compound; symmetry; method; remark; energy of mixing from HgSe and HgTe in the R3m structure [meV/atom]
Hg6Te5Se; Pm; MS-B86bl; doubtful: it includes the strain energy of another functional's geometry; 5.494